Simulation summary

Formula & Case & Method & Remark & Result \\
\hline
restructured C54 TiSi2(001) with 7.7 N nm⁻² adsorbed on the initially bare surface & cell area 1.57 nm² & r2SCAN+rVV10 & a rebuilt layer, which a real surface needn't reach & initial mean Bader charge of surface Ti later bonded to 1 added N 1.27 e; mean atoms-in-molecules (AIM) Bader charge after the modification for surface Ti having 1 added N in its coordination shell 1.31 e; ⟨d⟩ before modification (intact back bonds to Si and Ti, surface Ti receiving 1 added N) 2.667 Å; mean bond distance ⟨r⟩ after surface treatment for the surviving backbonds to Si and Ti of a surface Ti atom with 1 newly attached N 2.696 Å \\
initially bare rutile SnO2(110), after adsorbing 14.0 H per nm² & 1.29 nm² cell & r2SCAN+rVV10 & a rebuilt layer, which a real surface needn't reach; electrons probably enter the slab's conduction band, so it's sensitive to the cell and method; sensitive to the slab's thickness & mean Bader charge before the modification, lifted surface O bonded to 2 H of the added atoms -1.26 e; average Bader charge after modification on lifted surface O bonded to 2 added H -1.26 e; mean d(O–Sn) of intact back bonds before modification (lifted surface O bearing 2 added H) 1.978 Å; average length of the remaining back bonds to Sn on the modified surface, for lifted surface O binding 2 added H 2.230 Å \\
initially bare Rh(111), after adsorbing 5.4 S per nm² & 0.75 nm² cell & r2SCAN+rVV10 & r2SCAN+rVV10's magnetism here may be an artefact & initial mean Bader charge of surface Rh later bonded to 1 added S -0.05 e; mean atoms-in-molecules (AIM) Bader charge after the modification for surface Rh having 1 added S in its coordination shell 0.08 e; mean interatomic distance, prior to modification, along the Rh–Rh back bonds that stay intact, for surface Rh binding 1 added S 2.668 Å; mean Rh–Rh back-bond length after modification, intact back bonds of surface Rh bonded to 1 added S 2.683 Å \\
H-passivated 4H-SiC(000-1), one H on each outermost C, after 2.0 HCl per nm² have been taken up & cell area 0.98 nm² & r2SCAN+rVV10 & a rebuilt layer, which a real surface needn't reach; on the hexagonally stacked one of this polytype's two terraces & initial mean Bader charge of surface Si later bonded to 1 added Cl 2.91 e; mean atoms-in-molecules (AIM) Bader charge after the modification for surface Si having 1 added Cl in its coordination shell 2.89 e; mean interatomic distance, prior to modification, along the Si–C back bonds that stay intact, for surface Si binding 1 added Cl 1.873 Å; post-modification average Si–C back-bond distance (unbroken bonds) at surface Si sites with 1 added Cl 1.887 Å \\
GaN(10-10), with one NH2 on each top Ga and one H on each top N, after replacing 1.0 NH2 per nm² by Cl & 0.99 nm² cell & r2SCAN+rVV10 & - & initial mean Bader charge of surface Ga later bonded to 1 added Cl 1.69 e; mean atoms-in-molecules (AIM) Bader charge after the modification for surface Ga having 1 added Cl in its coordination shell 1.67 e; mean interatomic distance, prior to modification, along the Ga–N back bonds that stay intact, for surface Ga binding 1 added Cl 1.954 Å; post-modification average Ga–N back-bond distance (unbroken bonds) at surface Ga sites with 1 added Cl 1.927 Å \\
hydroxylated monoclinic ZrO2(001), with 7.5 bridging OH per nm², after replacing 0.9 OH per nm² by Br & 1.07 nm² cell & r2SCAN+rVV10 & - & initial mean Bader charge of surface Zr later bonded to 1 added Br 2.66 e; mean atoms-in-molecules (AIM) Bader charge after the modification for surface Zr having 1 added Br in its coordination shell 2.62 e; mean interatomic distance, prior to modification, along the Zr–O back bonds that stay intact, for surface Zr binding 1 added Br 2.139 Å; post-modification average Zr–O back-bond distance (unbroken bonds) at surface Zr sites with 1 added Br 2.125 Å \\
initially bare Al(100), after adsorbing 18.9 S per nm² & 1.27 nm² cell & r2SCAN+rVV10 & a rebuilt layer, which a real surface needn't reach & initial mean Bader charge of surface Al later bonded to 3 added S 0.00 e; mean interatomic distance, prior to modification, along the Al–Al back bonds that stay intact, for surface Al binding 3 added S 2.858 Å; mean Al–Al back-bond length after modification, intact back bonds of surface Al bonded to 3 added S 2.998 Å \\
β-Si3N4(0001) with 6.0 OH and 6.0 NH per nm², after adsorbing 2.7 HCl per nm² & 1.50 nm² cell & r2SCAN+rVV10 & a rebuilt layer, which a real surface needn't reach; the starting surface has a lower form & initial mean Bader charge of surface N later bonded to 1 added H -2.42 e; mean atoms-in-molecules (AIM) Bader charge after the modification for surface N having 1 added H in its coordination shell -2.03 e; mean interatomic distance, prior to modification, along the N–Si back bonds that stay intact, for surface N binding 1 added H 1.729 Å; post-modification average N–Si back-bond distance (unbroken bonds) at surface N sites with 1 added H 1.691 Å \\